Computed values

Within DFT (r2SCAN), Mn$_{3}$FeSb$_{4}$ (space group Cmce) is found to have a ρ$_{calc}$ of 7.00 g/cm³, an E$_{hull}$ (compound itself excluded from the hull) of 46 meV atom⁻¹, a cohesive energy per atom of 3.20 eV/atom and a density of states at the Fermi energy of 0.40 per eV per atom.
Ag$_{3}$CaMn$_{4}$O$_{12}$ (space group Im$\bar{3}$) was studied in DFT (PBE), where its ρ$_{calc}$ equals 6.27 g/cm³, its E$_{hull}$ (compound itself excluded from the hull) equals 121 meV atom⁻¹, its cohesive energy per atom equals 4.42 eV/atom and its density of states at the Fermi energy equals 0.16 per eV per atom.